Q: What does AM05 give for Ba2Al3GaSe8 (space group Pm) (remark: doubtful: it includes the strain energy of another functional's geometry)?
A: The energy of mixing from BaGa2Se4 and BaAl2Se4 in the Cccm structure is 0.309 meV/atom.